Simulation summary

| Compound | Space group | System | Method | Fermi contact hyperfine coupling a_iso of ¹⁷O [MHz] | Axial component of the ¹⁷O hyperfine tensor, (A∥ − A_iso)/2 [MHz] | Electric quadrupole interaction constant eQV_zz/h of O-17 [MHz] | Voronoi atomic spin population ρ [electrons] |
|---|---|---|---|---|---|---|---|
| α-quartz SiO2 | P3221 | B on Si's site next to C on O's site, charge -1, spin 1, about C1 symmetry, nucleus: O with 1 B at 1.47 Å and 1 Si at 1.58 Å, 2.53 Å from the atom with the most spin | PBEsol on HSE06 geometries | -1.85 | -2.37 | -5.57 | 0.032 |